Q: What does transition-state theory on ωB97M-V//r2SCAN+rVV10 give for dimethylbis(methylcyclopentadienyl)hafnium adsorbed on H/Si(100)-(2×1) at one H per dimer atom (surface cell area 1.18 nm², p = 10 Pa) (remark: not checked against measurements; crowded by its periodic images)?
A: The lg θ_eq for molecular adsorption at 250 °C, with no reactions considered is -7.2.

Task: estimate the r2SCAN+rVV10//rev-vdW-DF2 result for the reaction Mo((CH3)3CN)* → Mo(CH3C(CH2)(CH3)N)* + H* on Si-terminated tetragonal MoSi2(112) (remark: the same calculation in rev-vdW-DF2 missed its lab check; the barrier may be too low, as DFT didn't follow the whole path).
Answer: intrinsic activation energy of the surface step, from the adsorbed reactant 1.13 eV